fivefold site of GaF3(01-12), ligand transfer F* + Ga(NMe2)3 → NMe2* + GaF(NMe2)2, which hands NMe2 to a top Ga atom (originally bonded to 5 F), 2.01 nm² cell
functional: r2SCAN+rVV10
ZPE correction to E_ads before reaction: 0.11 eV

Si(100)-(2×1), with one Br on each dimer atom, etch step (*Si)2(*SiBr)SiBr + H2O(g) → (*Si)2(*SiBr)Si(OH) + HBr(g) (H2O replacing Br), 1.18 nm² cell
functional: r2SCAN+rVV10
ΔE_ZPE of adsorption into the pre-reaction state: 0.05 eV
ZPE correction to the reaction energy (separated reactants → separated products): -0.07 eV

hydroxylated rutile SnO2(110) (4.7 terminal OH nm⁻², 4.7 bridging OH nm⁻²), reaction O-H* + SnMe(NMe2)3 → O-SnMe(NMe2)2* + HNMe2 (first ligand exchange), 1.29 nm² cell
functional: r2SCAN+rVV10
remark: sensitive to the slab's thickness
ZPE(adsorbed state before reaction) − ZPE(separated reactants): 0.00 eV
ZPE correction to the reaction energy, separated reactants → separated products: 0.02 eV

(110) ZnF2 surface, ligand transfer F* + AlCl3 → Cl* + AlFCl2, which hands Cl to a top Zn atom (originally bonded to 5 F), 1.65 nm² cell
functional: r2SCAN+rVV10
ZPE correction to E_ads before reaction: 0.04 eV
ZPE correction to the reaction energy (separated reactants → separated products): 0.00 eV

SiO2(101) surface (α-cristobalite) bearing 4.9 OH/nm² as single silanols, reaction O-Ta(NMe2)4* + OH → O-Ta(NMe2)3(OH)* + NMe2 (ligand's substitution by a radical; following O-H* + Ta(NMe2)5 → O-Ta(NMe2)4* + HNMe2; the grafted Ta is bonded to one O of the surface), 1.63 nm² cell
functional: r2SCAN+rVV10
remark: an electron probably moves on adsorption; the surface has already gained unpaired spins
ZPE(adsorbed state before reaction) − ZPE(separated reactants): 0.15 eV

(111) surface of germanium with one H atop every top-layer Ge atom, etch step (*Ge)2GeI2 + I(g) → (*Ge)GeI3 + *Ge• (I• breaking the Ge-Ge back bond; once the site has reacted with 1 HI), 1.25 nm² cell
functional: r2SCAN+rVV10
remark: without the halogen atom's spin-orbit coupling
ZPE correction to E_ads before reaction: 0.01 eV